First-principles data

According to r2SCAN+U, Sr3LaFe4O12 [Im-3m] has an interband imaginary permittivity ε″ at 3 eV of 6.5 and an interband imaginary permittivity ε″ at 5 eV of 1.1.

At the r2SCAN meta-GGA level, Y2Pt2Bi [P4/mbm, #127] shows an interband imaginary permittivity ε″ at 0.5 eV of 32, an interband imaginary permittivity ε″ at 0.75 eV of 22, an interband imaginary permittivity ε″ at 1 eV of 31, an interband imaginary permittivity ε″ at 1.25 eV of 31, an interband imaginary permittivity ε″ at 1.5 eV of 31 and an interband imaginary permittivity ε″ at 2 eV of 22.

According to r2SCAN meta-GGA, MgZnGa4 [Pmmm, #47] has an interband imaginary permittivity ε″ at 3 eV of 7.8 and an interband imaginary permittivity ε″ at 5 eV of 1.4.

According to r2SCAN+rVV10, Y4As3Te [P63/mmc, #194] has an interband imaginary permittivity ε″ at 0.5 eV of 15, an interband imaginary permittivity ε″ at 0.75 eV of 28, an interband imaginary permittivity ε″ at 1 eV of 8.1, an interband imaginary permittivity ε″ at 1.25 eV of 2.5, an interband imaginary permittivity ε″ at 1.5 eV of 1.1 and an interband imaginary permittivity ε″ at 2 eV of 5.7.

According to r2SCAN meta-GGA, ScTiCu4Al2 [I41/amd, #141] has an interband imaginary permittivity ε″ at 0.5 eV of 31, an interband imaginary permittivity ε″ at 0.75 eV of 26, an interband imaginary permittivity ε″ at 1 eV of 21, an interband imaginary permittivity ε″ at 1.25 eV of 26, an interband imaginary permittivity ε″ at 1.5 eV of 23 and an interband imaginary permittivity ε″ at 2 eV of 13.

According to r2SCAN meta-GGA, Y2Mg3Ni2 [C2/m] has an interband imaginary permittivity ε″ at 3 eV of 8.9 and an interband imaginary permittivity ε″ at 5 eV of 4.2.

At the r2SCAN meta-GGA level, Ca8Cu2Al [C2/m, #12] shows an interband imaginary permittivity ε″ at 0.5 eV of 87, an interband imaginary permittivity ε″ at 0.75 eV of 57, an interband imaginary permittivity ε″ at 1 eV of 35, an interband imaginary permittivity ε″ at 1.25 eV of 23, an interband imaginary permittivity ε″ at 1.5 eV of 16 and an interband imaginary permittivity ε″ at 2 eV of 9.2.

At the r2SCAN meta-GGA level, Ba2AgAu3Zn4 [P-4m2, #115] shows an interband imaginary permittivity ε″ at 0.5 eV of 61, an interband imaginary permittivity ε″ at 0.75 eV of 46, an interband imaginary permittivity ε″ at 1 eV of 34, an interband imaginary permittivity ε″ at 1.25 eV of 25, an interband imaginary permittivity ε″ at 1.5 eV of 23 and an interband imaginary permittivity ε″ at 2 eV of 14.

At the r2SCAN+rVV10 level, ZrSb [P63/mmc, #194] shows an interband imaginary permittivity ε″ at 3 eV of 13 and an interband imaginary permittivity ε″ at 5 eV of 9.7.

At the r2SCAN meta-GGA level, Ca2Rh3Si5 [C2/c, #15] shows an interband imaginary permittivity ε″ at 3 eV of 11 and an interband imaginary permittivity ε″ at 5 eV of 9.6.

At the r2SCAN meta-GGA level, Sc5Mg2Rh2Ag [P4/mbm, #127] shows an interband imaginary permittivity ε″ at 0.5 eV of 78, an interband imaginary permittivity ε″ at 0.75 eV of 47, an interband imaginary permittivity ε″ at 1 eV of 34, an interband imaginary permittivity ε″ at 1.25 eV of 30, an interband imaginary permittivity ε″ at 1.5 eV of 21 and an interband imaginary permittivity ε″ at 2 eV of 14.

At the r2SCAN meta-GGA level, TiCo2Zn [Fm-3m, #225] shows an interband imaginary permittivity ε″ at 3 eV of 24 and an interband imaginary permittivity ε″ at 5 eV of 6.9.

At the r2SCAN meta-GGA level, Ti2Ga3 [Fdd2, #43] shows an interband imaginary permittivity ε″ at 3 eV of 15 and an interband imaginary permittivity ε″ at 5 eV of 16.

At the r2SCAN meta-GGA level, RuOF [P21/c, #14] shows an interband imaginary permittivity ε″ at 3 eV of 5.1 and an interband imaginary permittivity ε″ at 5 eV of 2.4.

According to r2SCAN meta-GGA, NiPd2Cu [P4/mmm, #123] has an interband imaginary permittivity ε″ at 3 eV of 11 and an interband imaginary permittivity ε″ at 5 eV of 5.8.

At the r2SCAN meta-GGA level, La4Cu3Zn [Pmm2, #25] shows an interband imaginary permittivity ε″ at 0.5 eV of 54, an interband imaginary permittivity ε″ at 0.75 eV of 44, an interband imaginary permittivity ε″ at 1 eV of 43, an interband imaginary permittivity ε″ at 1.25 eV of 35, an interband imaginary permittivity ε″ at 1.5 eV of 30 and an interband imaginary permittivity ε″ at 2 eV of 20.

At the r2SCAN meta-GGA level, Pd6PtIn [C2/m, #12] shows an interband imaginary permittivity ε″ at 0.5 eV of 132, an interband imaginary permittivity ε″ at 0.75 eV of 71, an interband imaginary permittivity ε″ at 1 eV of 47, an interband imaginary permittivity ε″ at 1.25 eV of 35, an interband imaginary permittivity ε″ at 1.5 eV of 28 and an interband imaginary permittivity ε″ at 2 eV of 18.

According to r2SCAN meta-GGA, Y4PtPSe2 [P2/m, #10] has an interband imaginary permittivity ε″ at 3 eV of 8.1 and an interband imaginary permittivity ε″ at 5 eV of 7.9.

At the r2SCAN meta-GGA level, Hf2CP [P63/mmc] shows an interband imaginary permittivity ε″ at 0.5 eV of 12, an interband imaginary permittivity ε″ at 0.75 eV of 5.8, an interband imaginary permittivity ε″ at 1 eV of 5.2, an interband imaginary permittivity ε″ at 1.25 eV of 7.6, an interband imaginary permittivity ε″ at 1.5 eV of 10 and an interband imaginary permittivity ε″ at 2 eV of 14.

At the r2SCAN meta-GGA level, Au [Im-3m] shows an interband imaginary permittivity ε″ at 0.5 eV of 0.00, an interband imaginary permittivity ε″ at 0.75 eV of 0.00, an interband imaginary permittivity ε″ at 1 eV of 0.00, an interband imaginary permittivity ε″ at 1.25 eV of 0.00, an interband imaginary permittivity ε″ at 1.5 eV of 0.23 and an interband imaginary permittivity ε″ at 2 eV of 3.2.

According to r2SCAN meta-GGA, Ni2Cu2Ga [C2/m, #12] has an interband imaginary permittivity ε″ at 0.5 eV of 41, an interband imaginary permittivity ε″ at 0.75 eV of 21, an interband imaginary permittivity ε″ at 1 eV of 21, an interband imaginary permittivity ε″ at 1.25 eV of 19, an interband imaginary permittivity ε″ at 1.5 eV of 18 and an interband imaginary permittivity ε″ at 2 eV of 13.

According to r2SCAN meta-GGA, Pd2PtZn2 [Cmmm] has an interband imaginary permittivity ε″ at 3 eV of 9.3 and an interband imaginary permittivity ε″ at 5 eV of 5.5.

According to r2SCAN meta-GGA, Ti4CuGaC2 [P-6m2, #187] has an interband imaginary permittivity ε″ at 0.5 eV of 52, an interband imaginary permittivity ε″ at 0.75 eV of 44, an interband imaginary permittivity ε″ at 1 eV of 31, an interband imaginary permittivity ε″ at 1.25 eV of 23, an interband imaginary permittivity ε″ at 1.5 eV of 19 and an interband imaginary permittivity ε″ at 2 eV of 14.

According to r2SCAN meta-GGA, EuPt2H6 [P4/mmm, #123] has an interband imaginary permittivity ε″ at 0.5 eV of 199, an interband imaginary permittivity ε″ at 0.75 eV of 37, an interband imaginary permittivity ε″ at 1 eV of 21, an interband imaginary permittivity ε″ at 1.25 eV of 18, an interband imaginary permittivity ε″ at 1.5 eV of 10 and an interband imaginary permittivity ε″ at 2 eV of 4.0.